Computed values

formula & space group & system & method & remark & result \\
\hline
Zr2TiSi2(100) surface & P4/mbm, #127 & 10.2 Å film & DFT-r2SCAN & - & surface energy 2.44 J/m2 \\
Ta2CuAl5 & P4/mmm & neutral Cu-on-Ta antisite (next to 8 Al and 4 Cu), 32-atom cell, from the pure elements & MS1 & doubtful: it includes the strain energy of another functional's geometry & formation energy 0.22 eV \\
CaLaPd4Ge2(11-20) surface & P-6m2, #187 & 10.9 Å film & DFT-HSE06 & - & work function 3.66 eV \\
Mg2Rh9Zn & P4/mmm & Ru substituting for Rh (site 1 of 4), 1 in 36 & DFT-r2SCAN & - & lattice constant a 3.829 Å; lattice constant c 11.47 Å; mean distance from the doped site to its 12 nearest neighbours 2.679 Å; change in volume per atom 0.020 % \\
MgPbSe2 & R3m, #160 & - & DFT-PBEsol & - & bulk modulus 57 GPa \\
Au3Ag2Sn2 & C2/m, #12 & In_Ag, 1 in 8 & N12 & doubtful: it includes the strain energy of another functional's geometry & substitution energy 0.29 eV \\
Ba3Hf2InO9 & P-3m1, #164 & - & SCAN+rVV10 & - & density of states within about 0.4 eV of the Fermi level 0.690 states/eV per atom \\
Cu7Ge & Fm-3m & neutral Ge-on-Cu antisite (next to 12 Cu), 32-atom cell & DFT-r2SCAN & - & mean outward shift of the defect site's first shell of neighbours 0.018 Å; largest shift of a host atom 0.018 Å \\
Pt5Zn(101) surface & P4/mmm, #123 & 10.7 Å film & DFT-r2SCAN & - & calculated band gap 0.00 eV \\
RaB2PbO6 & R-3, #148 & - & DFT-HSE06 & - & calculated widest gap near the Fermi level 3.444 eV; calculated gap between filled and empty levels 3.444 eV \\
Al5GaN5P & R3 & - & DFT-HSE06 & - & median energy of the optical transitions 8.522 eV; energy of mixing from Al6N5P and Ga6N5P in the R3 structure -8.025 meV/atom \\
V2CrPd & Ama2, #40 & - & DFT-r2SCAN & doubtful & spin polarisation near the Fermi level -12.34 %; shear modulus (Hill average) 89.85 GPa; Young's modulus (Hill average) 227.1 GPa; highest zone-centre vibration of the computed cell 281.0 cm⁻¹; largest spin moment on one atom 2.523 μB; Poisson's ratio (Hill average) 0.264 \\
Zr2ZnN(11-20) surface & R-3m, #166 & 9.8 Å film & DFT-r2SCAN & - & work function 3.22 eV \\
YbTl3 & - & (111) film, about 8 Å thick, with In for the outermost Tl & DFT-HSE06 & - & work function 3.62 eV \\
Na6P2SbSe7 & Cm & middle pair & DFT-r2SCAN & - & net spin moment of the cell 2 μB; largest spin moment on one atom 0.296 μB; interaction energy of the pair (negative for attraction) -0.312 eV \\
HfNbCN & P3m1, #156 & neutral Vac_Hf (next to 6 N), 32-atom cell & LAK & - & density of states within about 0.4 eV of the Fermi level 0.305 states/eV per atom \\
CdZnS2 & Pmm2, #25 & As_S (next to 4 Cd), 1 in 12 & M06-SX & doubtful & net spin moment of the cell 0.002 μB; largest spin moment on one atom 0.000 μB \\
InAl2BAs4(11-20) surface & R3m, #160 & 3.9 Å film & DFT-r2SCAN & - & electron affinity 3.62 eV \\
ScZr2Al & P4/mmm, #123 & Hf_Zr, 12.5% Hf & r²SCAN+SOC & - & density of states within about 0.4 eV of the Fermi level 0.951 states/eV per atom \\
Ti6Sn2O & Fm-3m & (111) surface, 4.8 Å film & BEEF-vdW & - & density of states within about 0.2 eV of the Fermi level 1.415 states/eV per atom \\
Hg2Zn4S3Se3 & P1, #1 & neutral Vac_Hg (next to 4 S), 24-atom cell, from the pure elements & TM & doubtful: it includes the strain energy of another functional's geometry & formation energy 2.38 eV \\
MgAl2Se4 & I-42m, #121 & - & AM05 & - & hole mass (harmonic mean over directions) 1.022 m_e \\
Y3ZrAs4 & Cmmm & Bi substituting for As (next to 4 Y and 2 Zr), 1 in 16 & DFT-PBEsol & - & substitution energy 1.74 eV \\
RhIn2 & - & (10-10)-cut slab, about 13 Å thick & DFT-r2SCAN & - & work function 4.25 eV \\
Pt3PdSe8 & - & neutral Vac_Se (next to 1 Pd and 2 Pt) in a sheet, 48-atom cell, from the pure elements & DFT-HSE06 & - & formation energy 1.84 eV \\
Al3As2Sb & P1 & neutral Al vacancy (site 5 of 6), 24-atom cell, from the pure elements & PET-OMAD-S+D3(BJ) (machine-learned potential) & - & formation energy 3.54 eV \\
rhombohedral perovskite LaCuO3 & - & Cl_Cu, 1 in 8 & r²SCAN-L & - & density of states within about 0.4 eV of the Fermi level 0.182 states/eV per atom \\
TlFeS2(100) surface & C2/m, #12 & 10.1 Å film & r²SCAN+rVV10 & not the ground state; doubtful & density of states within about 0.2 eV of the Fermi level 0.835 states/eV per atom \\
In4GaTe3Se2 & Cm & neutral Te vacancy (site 2 of 3), 30-atom cell, from the pure elements & DFT-PBEsol & - & formation energy 1.18 eV \\
Ti5AlSn2 & I4/mcm, #140 & - & r²SCAN+D3(BJ)-ATM & - & formation energy -0.43 eV/atom \\
HgZn3S4(11-20) surface & P3m1, #156 & 9.6 Å film & HISS & - & calculated smallest direct gap 3.080 eV \\
Rb2NaHoF6 & Fm-3m & - & DFT-PBEsol & - & lattice constant a 8.838 Å \\